DFT (PBEsol) run on CrAg3 (space group I4/mmm) finished: transverse wave speed cT in a polycrystalline solid = 2.156 km/s, Debye temperature from elastic constants = 284.0 K
SevenNet-0 (machine-learned potential) run on AcMnTeO6 (space group P-31m) (remark: not the ground state) finished: transverse wave speed cT in a polycrystalline solid = 2.152 km/s, Debye temperature from elastic constants = 292.5 K
DFT (r2SCAN) run on Ta2CrGe3C6 (space group P3m1), in the unit cell of Ta2TiGe3C6 finished: transverse wave speed cT in a polycrystalline solid = 3.538 km/s, Debye temperature from elastic constants = 498.8 K
DFT (PBEsol) run on B4NP2As (space group Pmm2) finished: transverse wave speed cT in a polycrystalline solid = 6.164 km/s, Debye temperature from elastic constants = 923.7 K